Ti2Pd2Ni2InAl in P-4m2, neutral Ni-on-In antisite, 32-atom cell by r2SCAN+rVV10 (remark: doubtful: the average over energy may be far from the value at the Fermi level itself, and can even change the other way) → density of states within about 0.4 eV of the Fermi energy 0.737 states/eV per atom